DFT results

According to DFT-r2SCAN, Sr₂AsBr [R-3m] (fixed Sr₂AsCl cell) has an elastic stiffness constant C13 of 27.42 GPa, an elastic stiffness constant C33 of 49.11 GPa, an elastic stiffness constant C44 of 26.85 GPa, a Voigt-Reuss-Hill Poisson ratio ν_VRH of 0.253, a vL (polycrystal) of 3.996 km/s and a vt (polycrystal) of 2.298 km/s.